Computed values

compound	space group	functional	result
Cs2PbIBrCl2	I4mm, no. 107	r²SCAN+rVV10	iodine 5p band centre (filled states only, valence band top at zero) -1.10 eV; per-atom electron population of the occupied Br(4p) states 5.6; bromine 4p band centre (filled states only, valence band top at zero) -1.58 eV; per-atom electron population of the occupied Cl(3p) states 5.6; chlorine 3p band centre (filled states only, valence band top at zero) -2.81 eV
GeAsP	P21	r²SCAN+rVV10	arsenic 4p band centre (filled states only, valence band top at zero) -3.20 eV; per-atom electron population of the occupied P(3p) states 3.5; phosphorus 3p band centre (filled states only, valence band top at zero) -3.23 eV
Tl2Te	C2/c, no. 15	r²SCAN+rVV10	tellurium 5p band centre (filled states only, valence band top at zero) -1.99 eV
CsK2AcCl6	P21/c	r²SCAN+rVV10	actinium 5f band centre (filled states only, valence band top at zero) -0.55 eV; per-atom electron population of the occupied Cl(3p) states 5.6; chlorine 3p band centre (filled states only, valence band top at zero) -0.61 eV
CsTlCuCl4	P21/m, no. 11	r²SCAN+U+rVV10	copper 3d band centre (filled states only, valence band top at zero) -3.73 eV; per-atom electron population of the occupied Cl(3p) states 5.6; chlorine 3p band centre (filled states only, valence band top at zero) -1.84 eV
RbLiSnS2	C2/m, no. 12	r²SCAN+rVV10	sulfur 3p band centre (filled states only, valence band top at zero) -2.02 eV
CsZnNpTe3	Cmcm	r²SCAN+rVV10	neptunium 5f band centre (filled states only, valence band top at zero) -0.88 eV; per-atom electron population of the occupied Te(5s) states 1.8; tellurium 5s band centre (filled states only, valence band top at zero) -11.25 eV; per-atom electron population of the occupied Te(5p) states 4.8; tellurium 5p band centre (filled states only, valence band top at zero) -2.60 eV
elpasolite Cs2NaUCl6	-	r²SCAN+U	chlorine 3p band centre (filled states only, valence band top at zero) -4.18 eV